Computed values

formula & system & method & remark & mean Rh-Al bond length between added atoms and substrate [Å] & mean Rh-O bond length between added atoms and substrate [Å] & mean Si-Al bond length between added atoms and substrate [Å] & mean Si-O bond length between added atoms and substrate [Å] \\
\hline
Pnma Rh2Si(010) under a thin melt-quenched Al2O3 layer & layer of 50 atoms per nm², mean of 2 samples, 80 Å² surface cell & DFT (r2SCAN) & a learned potential made the layer & 2.69 & 2.31 & 2.73 & 1.73 \\